{"formula": "Li2NbBiO6", "sg": "R3", "xc": "SevenNet-0 (machine-learned potential)", "Hill shear modulus [GPa]": 23.36, "aggregate Young's modulus Y (VRH) [GPa]": 62.49, "single-crystal elastic constant C11 [GPa]": 143.7, "single-crystal elastic constant C12 [GPa]": 72.57, "single-crystal elastic constant C13 [GPa]": 21.75, "single-crystal elastic constant C33 [GPa]": 91.01}